First-principles data

Task: estimate the HSEsol result for Ba$_2$PtNiSb$_2$ (P$\bar{6}$m2).
Answer: magnetic moment per atom 0.05 μ_B/atom

Task: estimate the MS0 result for CrCu$_3$ (Pmmn) ((001) biaxial strain, ε = +2%).
Answer: magnetic moment per atom 0.00 μ_B/atom

Task: estimate the WC result for Cu$_2$FeSiS$_4$ (Pmn2$_1$) (spin-parallel state).
Answer: magnetic moment per atom 0.50 μ_B/atom

Q: What does PBEsol give for Mn$_3$Cu$_5$ (P2/m) (lattice parameters set to Mn$_3$Pd$_5$ values)?
A: The magnetic moment per atom is 0.00 μ_B/atom.

Task: estimate the mBEEF result for Mo$_2$FeB$_2$ (P4/mbm) ((110) biaxial strain, ε = +1.6%).
Answer: magnetic moment per atom 0.45 μ_B/atom

Task: estimate the optB86b-vdW result for MnAl2Ge (Cmcm) (+3% biaxial strain in the (010) plane).
Answer: magnetic moment per atom 0.00 μ_B/atom

Q: What does r2SCAN give for TiCo$_4$Al$_3$ (I4/mmm) (at 9 GPa)?
A: The magnetic moment per atom is 0.16 μ_B/atom.

Q: What does PBEsol give for CrPt (P4/mmm) (under uniaxial strain of -3% in the [001] direction, other dimensions fixed)?
A: The magnetic moment per atom is 0.00 μ_B/atom.

Q: What does HSE06 give for NaMnPO5 (P-1) (+1.5% shear strain between [001] and [010])?
A: The magnetic moment per atom is 0.00 μ_B/atom.

Q: What does HSE06 give for Mn$_4$Co$_5$ (I4/mmm)?
A: The magnetic moment per atom is 2.55 μ_B/atom.

Q: What does HSE06 give for Au$_2$Ni$_2$TeO$_6$ (C2/m) (remark: not the ground state)?
A: The magnetic moment per atom is 0.36 μ_B/atom.

Task: estimate the r2SCAN result for CrRhPtPd (P4mm) ((100)-plane biaxial strain: +3%, cell clamped out of plane).
Answer: magnetic moment per atom 0.00 μ_B/atom